Calculated properties

Q: What does r2SCAN+rVV10 give for Ti-substituted Pca2₁ ZrO2, 12.5% of cation sites (film orientation (111), -2% biaxial strain, Zr28Ti4O64 simulation cell, one quasi-random structure)?
A: The average bond length of Ti is 2.016 Å.